Calculated properties

bilayer of a-Al$_2$O$_3$ on top of a-In$_3$GaZn$_2$O$_8$, added W atom (bonded to 6 O at 1.77 to 2.08 Å; 6.5 Å into the amorphous In3GaZn2O8 from the interface) at W on In's site with added H (charge +4; 7.1 Å into the amorphous In3GaZn2O8 from the interface) in a stack / DFT-HSE06 (remark: one small model of the interface; includes a wider rearrangement of the stack) / IAO-derived net atomic charge q(W) in the ground state: 2.05 e